PbTlBr3 in R3c | r2SCAN+rVV10 | conduction-band effective mass 1.06 mₑ
Sn2Ge3SiN8 in R3m | GGA-PBEsol | conduction-band effective mass 0.26 mₑ
TiSrBaSe4 in P2_1/m | r²SCAN | conduction-band effective mass 1.40 mₑ
InPS3Se in P1 | r²SCAN (remark: doubtful) | conduction-band effective mass 1.09 mₑ
Rb2SnMg2Te4 in C2/m | GGA-PBEsol | conduction-band effective mass 0.43 mₑ
VLiRbKTe4 in I-4 | r2SCAN+SOC | conduction-band effective mass 1.33 mₑ
Mg2HgZn5Se8 in P3m1 | r2SCAN+rVV10 | conduction-band effective mass 0.13 mₑ
strontium hexafluoroplumbate (SrPbF6) in Fm-3m | HLE17 | conduction-band effective mass 1.32 mₑ
ordered InGaTe1.5Se1.5 in Cm | PBEsol+D3(BJ) (remark: doubtful: the gap is so narrow that the bands may be inverted) | conduction-band effective mass 0.09 mₑ
ThLi2Rb2O4 in C2/m | AM05 | conduction-band effective mass 0.47 mₑ
Sn2Se3S in C2 | TASK | conduction-band effective mass 0.50 mₑ
HgMg4S2Te3 in R3m | r2SCAN+rVV10 | conduction-band effective mass 0.15 mₑ
ordered Ga0.2Al0.8N in R3m | mTASK | conduction-band effective mass 0.36 mₑ
CsVOBr3Cl in P1 | r2SCAN+D3(BJ)-ATM (remark: doubtful) | conduction-band effective mass 4.02 mₑ
GaNi2Zr2Sb in I-42d | GAM (remark: doubtful) | conduction-band effective mass 0.59 mₑ
AuLaO in P4/nmm | WC (remark: doubtful: the gap is so narrow that the bands may be inverted) | conduction-band effective mass 0.29 mₑ
TaZrLaO6 in P-31c | r²SCAN | conduction-band effective mass 1.87 mₑ
AgCo2BO4 in I-42m | r²SCAN (remark: not the ground state) | conduction-band effective mass 0.34 mₑ
BiCaBaF in P4/nmm | r2SCAN+SOC | conduction-band effective mass 0.69 mₑ
Mg2Ag2Sr3P4 in P-3m1 | rMS-RPBEl | conduction-band effective mass 0.45 mₑ
NbSbP2O10 in P4mm | GGA-PBEsol | conduction-band effective mass 0.35 mₑ
ordered Mg0.5Cd0.25Zn0.25S in I-42m | PBEsol+D3(BJ)+U | conduction-band effective mass 0.21 mₑ
Ag2CdSnSeS3 in Pm | HISS | conduction-band effective mass 0.22 mₑ
potassium azide (KN3) in R-3m | DFT-LDA | conduction-band effective mass 1.03 mₑ